Compound & Symmetry & Case & Functional & N(E) within ~0.4 eV of EF [states/eV per atom] \\
\hline
Rh₆ZrSc & P4/mmm, no. 123 & neutral vacant rhodium site (site 2 of 2), 32 atoms per supercell & N12 & 0.997 \\